Calculated properties

Within HSE06, the Mg$_{Al}$–Cu$_{i}$ center in α-alumina (charge +1, spin 1/2, about C1 symmetry, nucleus: Cu with 6 O at 1.94 to 2.09 Å, 1 Mg at 2.20 Å and 1 Al at 2.26 Å, part of the defect and with the most spin) (remark: transition-metal guests' couplings missed their lab check; the orbital term is left out, and may be large) is found to have an anisotropic part (A∥ − A$_{iso}$)/2 of the ⁶³Cu hyperfine interaction of -278 MHz. The Ba$_{Hf}$–Cu$_{i}$ center in monoclinic hafnium oxide (charge 0, spin 1/2, about C1 symmetry, nucleus: Cu with 4 O at 1.90 to 1.93 Å and 2 Hf at 2.55 to 2.56 Å, part of the defect and with the most spin) was studied in DD-PBE0 on HSE06 geometries (remark: transition-metal guests' couplings missed their lab check; the orbital term is left out, and may be large), where its anisotropic part (A∥ − A$_{iso}$)/2 of the ⁶³Cu hyperfine interaction equals -248 MHz.